Computed values

Crystal, System, Method, Shortest bond from adsorbate H to surface Cu [Å], Largest Ta-N bond length change upon adsorption [Å], Largest C-H bond length change upon adsorption [Å], Largest change in C-C bond length on adsorption [Å]
Ta(NtBu)(NEt2)3 adsorbed on bare Cu(111), "molecular adsorption, coverage 0.67 nm⁻²", r2SCAN+rVV10, 1.98, 0.038, 0.031, -0.011